Simulation summary

Compound & Symmetry & System & Method & Remark & Result \\
\hline
gas-phase protolysis TaH3Cp2 + CH3OH → TaH2(CH3O)Cp2 + H2 & - & - & PBE0-D3(BJ)//ωB97X-D3(BJ) & the same calculation in ωB97M-V missed its lab check on transition metals' reaction enthalpies & reaction enthalpy at 298 K -11.2 kJ/mol \\
CH$_3$C overlayer on the Al/Cu-terminated η2-CuAl(001) surface, indexed with b < c < a & - & in-plane cell area 1.23 nm² & rev-vdW-DF2 & not checked against measurements; the surface itself rearranges & mean formation energy per adsorbate (4.9 per nm², against CH4(g) and H2(g)) 2.21 eV; mean formation energy per adsorbate (5.7 per nm², against CH4(g) and H2(g)) 2.29 eV; mean formation energy per adsorbate (8.1 per nm², against CH4(g) and H2(g)) 2.49 eV; mean formation energy per adsorbate (8.9 per nm², against CH4(g) and H2(g)) 2.65 eV \\
monoclinic HfO$_2$ & P2$_1$/c, No. 14 & $\mathrm{Va_{Hf}}$-$\mathrm{W_{Hf}}$ complex, charge -3, spin 1/2, about C1 symmetry, nucleus: O with 1 W at 1.85 Å and 1 Hf at 2.01 Å, 1.85 Å from the atom with the most spin & DD-PBE0 on HSE06 geometries & the sign means little, as η is near 1 & quadrupole coupling eQVzz/h of ¹⁷O 2.75 MHz \\
O diffusion within the Σ5 symmetric tilt grain boundary with (310) boundary plane and [001] tilt axis in fcc Ag & - & - & r²SCAN & this method missed its lab check & migration barrier of the interstitial O (along [001]) 0.32 eV; migration barrier of the interstitial O (along [1-30]) 0.65 eV \\
amorphous gallium-zinc oxide (1:1 Ga:Zn) & - & O atom (bonded to 2 Ga and 1 Zn; 3.20 Å from the defect) at an O vacancy holding one H (charge -1; as H on metal; the missing O was bonded to 2 Ga and 1 Zn; nearest metals Ga at 1.7 Å, Ga at 2.0 Å, Zn at 2.2 Å, Ga at 3.6 Å and Ga at 3.6 Å) & LAK on r²SCAN geometries & such values missed their lab check; a learned potential made the glass; metals trap two of the electrons & quadrupole coupling C_Q of ¹⁷O 5.58 MHz \\
the transition state of the gas-phase ligand exchange Mo(CH2CHCH2)Cp(CO)2 + AlI3 → MoCpI(CO)2 + Al(CH2CHCH2)I2 & - & singlet path, step 1 of 2 & ωB97X-D3(BJ) & - & magnitude of the imaginary frequency 92 cm-1; total Hirshfeld charge on the first reactant's atoms 0.41 e \\
a-In–Ga–Zn–O with cation ratio In:Ga:Zn = 1:3:6 & - & Zn atom (bonded to 4 O at 1.93 to 2.05 Å), melt-quench model no. 8, without defects & r²SCAN & such values missed their lab check; a learned potential made the glass & quadrupole coupling C_Q of ⁶⁷Zn -17.8 MHz; field-gradient asymmetry η 0.82 \\
amorphous Ga-Zn oxide (Ga:Zn = 2:1) & - & O atom (neighbours Ga at 1.87 Å (which has 5 O), Zn at 1.89 Å (4 O), Zn at 1.91 Å (4 O)), defect-free, quenched sample 5, 1 eV broadening, energy scale calibrated to ZnO's measured peak & LAK with a full core hole on r²SCAN geometries & such values missed their lab check; a learned potential made the glass & peak energy of the O K-edge absorption (5th of 5 peaks) 546.9 eV \\
β-Si3N4(0001) with 6.0 NH2 and 6.0 NH per nm² & - & Zr atom (in C6H18N3Zr; bonded to 3 N, and to 2 N of the surface) of the adsorbed product of the step N-Zr(NEtMe)3* + NH3 → N-Zr(NH2)(NEtMe)2* + HNEtMe (earlier: Zr(NEtMe)4 binds at N-H and loses NEtMe as HNEtMe), coverage 0.67 per nm² & PBEsol ΔSCF on r²SCAN+rVV10 geometries & not checked against measurements; the product may have lower forms; less sure for a transition metal in a compound & core-level Zr 3d5/2 binding-energy shift (relative to Zr bonded to 4 N in gaseous Zr(NEtMe)4) -1.00 eV \\
H_i in a-In-La-O (In:La = 5:1) & - & In–H–In bridge in charge state -1, bonds of 1.77 and 1.86 Å, min. H···O separation 2.48 Å & r²SCAN & a learned potential made the glass; this method's wavenumbers just missed their lab check & highest harmonic wavenumber of H 1947 cm-1; Bader charge of H -0.44 e \\
gaseous GaC9H21S3 in the saturated vapor over solid Ga2(C3H7S)6 (C3H7S has SMILES CC(C)[S-]) & - & molecular crystal (P-1, 1 f.u. per primitive cell), hypothetical Al-analogue packing, disordered crystal modelled with a single ordered arrangement & rev-vdW-DF2 & this method missed its lab check on differences between like compounds; melting and decomposition are ignored; this method overstates metal-organics' vapor pressures, on average over tenfold; this functional's sublimation energies depend on the pseudopotentials & mole fraction (at the temperature where the vapor pressure is 1 Torr) 0.82 \\
Co(CH$_2$CHCH$_2$)(CO)$_3$* dissociation to Co(CH$_2$CHCH$_2$)(CO)$_2$* and CO* on Si-precovered, Si-terminated CoSi$_2$(111) (16.1 added atoms/nm²) & - & in-plane cell area 1.49 nm² & r²SCAN+rVV10//rev-vdW-DF2 & the same calculation in rev-vdW-DF2 missed its lab check on clean surfaces' barriers; the barrier may be too high, as the path starts above the reactants' lowest state; only an estimate, as no saddle converged; it binds differently on the clean surface & energy of the transition state less that on the clean surface, both relative to the gas 0.32 eV \\